DFT results

W3GaC2 [P63/mmc]
functional: DFT-r2SCAN
lattice parameter a: 3.065 Å
unit cell dimension c: 18.27 Å
mass per unit volume: 14.41 g/cc
mean nearest-neighbour distance: 2.232 Å

TiRhCoCd [F-43m]
functional: DFT-r2SCAN
lattice parameter a: 6.130 Å
mass per unit volume: 9.288 g/cc
mean nearest-neighbour distance: 2.654 Å

ordered MgGe0.5Si0.5O3 [Cc], -1.2% uniaxial strain parallel to [001]
functional: DFT-r2SCAN
lattice parameter a: 9.504 Å
lattice parameter b: 8.920 Å
unit cell dimension c: 5.014 Å
mass per unit volume: 3.914 g/cc
mean nearest-neighbour distance: 1.743 Å
shortest Mg nearest-neighbour distance: 1.987 Å

C16H11BrO [P21/c], under 0.5 GPa
functional: HSE06+D3
lattice parameter a: 9.037 Å
lattice parameter b: 8.013 Å
unit cell dimension c: 17.41 Å
mass per unit volume: 1.688 g/cc
mean nearest-neighbour distance: 1.176 Å
shortest O nearest-neighbour distance: 1.214 Å

HfZrTi2S4Se4 [C2/m], at 4 GPa
functional: r2SCAN+D3(BJ)
lattice parameter a: 11.31 Å
lattice parameter b: 7.054 Å
unit cell dimension c: 8.296 Å
mass per unit volume: 5.505 g/cc
mean nearest-neighbour distance: 2.480 Å
shortest Se nearest-neighbour distance: 2.537 Å

RuNi3Ge2Si2 [Amm2], +2% uniaxial strain parallel to [010]
functional: DFT-r2SCAN
lattice parameter a: 3.040 Å
lattice parameter b: 6.866 Å
unit cell dimension c: 9.680 Å
mass per unit volume: 7.866 g/cc
mean nearest-neighbour distance: 2.369 Å
shortest Ge nearest-neighbour distance: 2.372 Å

cesium tellurite [P321]
functional: DFT-PBEsol
lattice parameter a: 6.756 Å
unit cell dimension c: 7.869 Å
mass per unit volume: 4.713 g/cc
mean nearest-neighbour distance: 2.270 Å
experiment: a = 6.79, c = 7.972 Å

NbSn4S8Se2 [P3m1]
functional: r2SCAN+rVV10
lattice parameter a: 3.637 Å
unit cell dimension c: 29.99 Å
mass per unit volume: 4.746 g/cc
mean nearest-neighbour distance: 2.571 Å
shortest Se nearest-neighbour distance: 2.642 Å
maximum first-shell bond length around selenium: 2.660 Å